Calculated properties

r2SCAN run on Ru2InPb3 (Fmmm) finished: average distance from Pb to its 10 nearest neighbors = 3.099 Å